Task: estimate the r2SCAN+rVV10 result for amorphous Hf70Ba18Ti12 oxide (remark: a learned potential made the glass).
Answer: Born effective charge averaged over Ba atoms 2.84 e, Born effective charge averaged over Hf atoms 4.84 e, Born effective charge averaged over O atoms -2.43 e and Born effective charge averaged over Ti atoms 4.35 e

Task: estimate the r2SCAN+rVV10 result for a-Sn-Ge-Zn-O (cation ratio Sn:Ge:Zn = 65:22:13) (remark: a learned potential made the glass).
Answer: Born effective charge averaged over Ge atoms 3.61 e, Born effective charge averaged over O atoms -1.99 e, Born effective charge averaged over Sn atoms 4.07 e and Born effective charge averaged over Zn atoms 2.27 e

Task: estimate the r2SCAN+rVV10 result for a-(Zr0.58Ti0.3Si0.12)O2 (remark: a learned potential made the glass).
Answer: Born effective charge averaged over O atoms -2.49 e, Born effective charge averaged over Si atoms 3.75 e, Born effective charge averaged over Ti atoms 4.85 e and Born effective charge averaged over Zr atoms 5.29 e

Q: What does r2SCAN+rVV10 give for amorphous Sn61Ga18In12Zn9 oxide (remark: a learned potential made the glass)?
A: The Born effective charge averaged over Ga atoms is 3.11 e, the Born effective charge averaged over In atoms is 3.38 e, the Born effective charge averaged over O atoms is -2.07 e, the Born effective charge averaged over Sn atoms is 4.07 e and the Born effective charge averaged over Zn atoms is 2.25 e.